Computed values

| compound | symmetry | theory | remark | bulk modulus B0 [GPa] |
|---|---|---|---|---|
| orthorhombic Fe3Ga2Ni3 | Fmmm, no. 69 | PET-OMat-S (machine-learned potential) | doubtful: it relaxed to a cell whose proportions differ from the given one's by over 8% | 141 |
| Y3Sc2GaN6 | Cmmm | PET-OMAD-S (machine-learned potential) | - | 168 |
| tetragonal AsGeRh2Y | I4mm, no. 107 | DFT (PBEsol) | - | 149 |
| hexagonal AsCs3O4 | P63, no. 173 | SevenNet-0 (machine-learned potential) | - | 10 |
| cubic AlIrTiW | F-43m, no. 216 | MACE-MPA-0 (machine-learned potential) | - | 220 |
| rhombohedral NaSSeY | R3m, no. 160 | DFT (PBEsol) | - | 45 |
| Nb3Zn | Pm-3n | HSEsol | - | 183 |
| HfIrCu | Cmcm | DFT (PBEsol) | - | 201 |
| tetragonal CaInLa2N | P4/mmm, no. 123 | DFT (PBEsol) | - | 67 |
| B6N5P | Pmm2 | DFT (PBEsol) | - | 320 |
| PtNiAl2 | I-4m2 | DFT (PBEsol) | - | 186 |
| cubic AlIn3Se4 | Pm-3m, no. 221 | PET-OMat-S (machine-learned potential) | - | 62 |
| BaAl2Po4 | I422 | PET-MAD-S 1.6 (machine-learned potential) | - | 22 |
| Mg2NiAg3 | R-3m | hybrid DFT (HSE06) | - | 80 |
| trigonal Cl2HK3 | P-3m1, no. 164 | PET-MAD-S 1.6+D3(BJ) (machine-learned potential) | - | 17 |
| rhombohedral Ge3N8Si2Zr | R-3m, no. 166 | PET-OMat-S (machine-learned potential) | - | 216 |
| cubic CaGaLaPd | F-43m, no. 216 | HSEsol | - | 61 |
| rhombohedral O6Pb3Si | R-3, no. 148 | MACE-MPA-0 (machine-learned potential) | - | 130 |
| LaCu2Sn3 | P6/mmm | DFT (PBEsol) | - | 74 |
| rhombohedral Cs2O6SnTe | R3, no. 146 | DFT (PBEsol) | - | 31 |
| SrAsH | P21/m | PET-OMat-S (machine-learned potential) | - | 33 |
| monoclinic Al3GaS4Se2 | Cm, no. 8 | SevenNet-0 (machine-learned potential) | - | 26 |
| MoRh3Al2 | P4/mmm | hybrid DFT (HSE06) | - | 248 |
| tetragonal KNaTe2Zn | I-4m2, no. 119 | DFT (LDA) | - | 25 |
| TiAgCu4 | F-43m | DFT (PBEsol) | - | 158 |
| Nb6CuAg3 | Amm2 | PET-OMat-S (machine-learned potential) | - | 143 |
| tetragonal NbNiSi | I4/mmm, no. 139 | MACE-MPA-0 (machine-learned potential) | - | 208 |
| Fe4SiGe3 | Im-3m | vdW-DF2 | - | 147 |
| LuCu2 | Fd-3m | DFT (PBEsol) | - | 109 |
| tetragonal In5PdSc | P4/mmm, no. 123 | PET-OMAD-S (machine-learned potential) | - | 72 |
| trigonal Cd2SeTe2Zn | P3m1, no. 156 | DFT (PBEsol) | - | 45 |
| TiNi2 | Fd-3m | SevenNet-0 (machine-learned potential) | - | 170 |